ordered Zn₀.₈Cd₀.₂S (No. 119) was studied in GGA-PBEsol, where its lowest optical phonon at the zone centre (negative if imaginary) equals 51.15 cm⁻¹, its mean electronic relative permittivity equals 6.184, its mean lattice thermal conductivity at 300 K equals 14.06 W/(m K), its lattice thermal conductivity across the c axis at 300 K equals 15.72 W/(m K), its mean lattice thermal conductivity at 300 K with a single isotope of each element equals 15.01 W/(m K) and its long-wavelength refractive index (mean over directions) equals 2.487. As measured, Zn0.8Cd0.2S (alloy) has an electronic permittivity of 5.1 (infrared reflection).

ZrGeSb (No. 129) (uniaxial ε_[001] = +2%, ε⊥ = 0) was studied in GGA-PBEsol, where its lowest optical phonon at the zone centre (negative if imaginary) equals 96.83 cm⁻¹.

LiLuNiSn (No. 216) was studied in mBJ, where its mean electron mass equals 0.60 m_e.

Within r²SCAN, Zr4AgAl3 (I4/mmm) is found to have an energy of formation of -0.37 eV/atom.

Within GGA-PBEsol, In₂GaP₃ (No. 156) (biaxially strained by -2.25% in the (0001) plane) (remark: without LO-TO splitting) is found to have a top optical phonon of 366 cm-1.

Within MACE-MPA-0 (machine-learned potential), C38-type manganese aluminum germanide (biaxially strained by +1% in the (110) plane) is found to have an energy relative to the unstrained cell of 2.046 meV/atom and a mean in-plane stress, positive in tension of 2.187 GPa.

Sr₃BAsO₃ (No. 194) was studied in r2SCAN50, where its theoretical band gap equals 5.01 eV.

Cs₂KZrOH₅ (No. 107) (uniaxial strain ε = -0.5% along [100]) was studied in HSE, where its theoretical smallest direct gap equals 3.751 eV.

Ta₂CoAl₃ (No. 166) was studied in r²SCAN, where its density of states within about 0.2 eV of the Fermi level equals 0.752 states/eV per atom, its Drude plasma energy (mean over directions) equals 3.386 eV, its Drude plasma energy (in the basal plane) equals 3.291 eV, its Drude plasma energy (along c) equals 3.568 eV, its resistivity times mean free path, ρλ (mean over directions) equals 14.23 10⁻¹⁶ Ω m² and its resistivity times mean free path, ρλ (in the basal plane) equals 15.08 10⁻¹⁶ Ω m².

NbZr₅C₆ (No. 164) was studied in r2SCAN+SOC, where its volume equals 12.7 Å³/atom.

CsAlSeS (No. 40) was studied in GGA-PBEsol, where its shear modulus (Hill average) equals 6.63 GPa, its Young's modulus (Hill average) equals 17.26 GPa, its highest zone-centre vibration of the computed cell equals 492.6 cm⁻¹, its energy of mixing from CsAlS2 and CsAlSe2 in the Ama2 structure equals -6.408 meV/atom, its Poisson's ratio (Hill average) equals 0.302 and its longitudinal speed of sound in a polycrystal equals 2.698 km/s.

V2NiSi2 (Immm) (on the lattice of Nb2NiSi2) was studied in SevenNet-0 (machine-learned potential) (remark: without LO-TO splitting), where its top optical phonon equals 424 cm-1.

Within GGA-PBEsol, Na3TeF (Pm-3m) (at 2 GPa) is found to have a lowest optical phonon at the zone centre (negative if imaginary) of 120.9 cm⁻¹, a mean electronic relative permittivity of 4.171, a long-wavelength refractive index (mean over directions) of 2.042 and a birefringence (extraordinary less ordinary index) of 0.000.

Within r²SCAN, ordered ZnSn₀.₅Si₀.₅O₃ (No. 146) is found to have a mean electron mass of 0.27 m_e.

ZrVAg (P4/nmm) (at 7.5 GPa) was studied in r²SCAN, where its density of states within about 0.2 eV of the Fermi level equals 0.757 states/eV per atom.

ScCo₂Zr (No. 225) was studied in HSE03, where its theoretical band gap equals 0.00 eV.

Within r²SCAN, magnesium germanium diarsenide (No. 33) is found to have a theoretical band gap of 1.28 eV.

kotulskite (palladium monotelluride) (biaxially strained by +2.4% in the (101̄0) plane) was studied in DFT-LDA, where its density of states within about 0.2 eV of the Fermi level equals 0.501 states/eV per atom, its mean Fermi velocity equals 5.778 10⁵ m/s, its energy relative to the unstrained cell equals 8.852 meV/atom and its mean in-plane stress, positive in tension equals 2.755 GPa.

Within GGA-PBEsol, LiAgPb₂Cl₆ (No. 146) is found to have a bulk modulus of 26 GPa.

Mg₃Rh₂Au (No. 65) was studied in PET-OMat-S (machine-learned potential) (remark: without LO-TO splitting), where its top optical phonon equals 300 cm-1.

Within r²SCAN, LiGa2Ge (P4/mmm) is found to have an energy of formation of -0.08 eV/atom.

Within r2SCAN+D3(BJ), mercury(I) nitrite (No. 14) is found to have a shortest distance from O to its first shell of neighbours of 1.227 Å and a longest distance from O to its first shell of neighbours of 1.269 Å.

Within r²SCAN, ordered Mg₀.₈₇₅Cd₀.₁₂₅O (No. 166) (remark: without LO-TO splitting) is found to have a top optical phonon of 697 cm-1.

Within GGA-PBEsol, MgHfO3 (C2/m) is found to have a volume of 12.5 Å³/atom.

Mn2Co3RuSn2 (Fmmm) was studied in r²SCAN, where its density equals 9.331 g/cm³, its mean distance to the nearest neighbour equals 2.622 Å, its lattice constant a equals 6.300 Å, its lattice constant b equals 8.386 Å, its lattice constant c equals 8.424 Å and its mean distance from Co to its 14 nearest neighbours equals 2.800 Å.

BaSrIrGa (No. 160) was studied in r2SCAN+rVV10, where its energy of formation equals -0.45 eV/atom.

YZrSnC (No. 186) was studied in HSE, where its density of states within about 0.2 eV of the Fermi level equals 0.220 states/eV per atom.

Ge2SeTe (R3m) (-1.5% uniaxial strain along [1-100]) was studied in DFT-LDA, where its theoretical band gap equals 0.00 eV.

zirconium(IV) selenide (No. 166) was studied in rev-vdW-DF2, where its volume equals 26.2 Å³/atom.

Within PET-OMat-S (machine-learned potential), InGa3PSb3 (P3m1) is found to have a shear modulus (Hill average) of 22.23 GPa, a Young's modulus (Hill average) of 57.06 GPa, an elastic constant C11 of 73.36 GPa, an elastic constant C12 of 30.40 GPa, an elastic constant C13 of 23.73 GPa and an elastic constant C33 of 94.02 GPa.

Within GGA-PBEsol, ordered In₀.₂₅Al₀.₇₅P₀.₂₅Sb₀.₇₅ (No. 160) (uniaxial strain ε = -3% along [112̄0]) is found to have a lowest optical phonon at the zone centre (negative if imaginary) of 37.35 cm⁻¹.

Cd₃HgZn₂Te₆ (No. 8) was studied in r²SCAN, where its lowest optical phonon at the zone centre (negative if imaginary) equals 23.62 cm⁻¹.